| Compound | Symmetry | System | Method | Remark | Result |
|---|---|---|---|---|---|
| IrLiF6 | #148 | - | DFT-PBEsol | - | density of states within about 0.2 eV of the Fermi energy 0.835 states/eV per atom; spin polarization near E_F -99.99 %; highest spin magnetic moment among all atomic sites 0.983 μB |
| AuPd4W | #47 | (110) face, 9.1 Å slab | DFT-HSE06 | - | density of states within about 0.2 eV of the Fermi energy 0.373 states/eV per atom |
| CuRu4Nb3 | #139 | (100) face, 4.4 Å slab | DFT-r2SCAN | doubtful | density of states within about 0.2 eV of the Fermi energy 0.679 states/eV per atom |
| GaAu | #194 | (11-20) face, 7.7 Å slab | DFT-r2SCAN | - | density of states within about 0.2 eV of the Fermi energy 0.327 states/eV per atom |